With G0W0 from r2SCAN, we obtain for ordered CsRbBa₀.₅Sr₀.₅ThO₄ in P2, #3 a one-shot GW band gap of 5.08 eV. Calculations on Fe₃Mn₃PSi₂ in P6̄2m, #189 with DFT (r2SCAN) yield a net magnetic moment μ of 1.6 Bohr magnetons per atom. Calculations on the (230) surface of Ag2CdGeS4 in Pmn21 with r2SCAN+rVV10 (remark: perhaps lowered by a distortion) yield a surface energy of 0.4 J/m^2. Calculations on O₂Ti in I4/mmm, #139 with r2SCAN+U yield a modulus of rigidity (G) of 21 GPa and a modulus of elasticity of 59 GPa. Measurements on O2Ti (phase not stated) find a shear modulus of 111 GPa. Measurements on O2Ti (rutile, P42/mnm) find a Young's modulus of 283 GPa (ceramic). Calculations on the (311) surface of fluorite-type F₂Mg with DFT (r2SCAN) yield an ionization potential (IP) of 9.1 eV. With r2SCAN+U, we obtain for CaK₂O₆Os in Fm3̄m, #225 an average volume per atom of 14 A^3/atom. Calculations on SrPb2NdGaTi3O12 in P1 with DFT (r2SCAN) yield an incompressibility of 150 GPa. With DD-r2SCANH with spin-orbit coupling, we obtain for HfO₆TeZn in P312, #149 a theoretical band gap of 4.7 eV.